DFT results

* C54 Si2Ti(110), 8.2 Å thick film: DFT (LDA) (remark: doubtful: it includes the strain energy of another functional's geometry) surface energy per unit area 2.53 J/m^2
* Cu3Zr (#12), neutral Cu vacancy (V_Cu) (site 2 of 3), 36-atom simulation cell: DFT (r2SCAN) N(E) within ~0.4 eV of E_F 0.829 states/eV per atom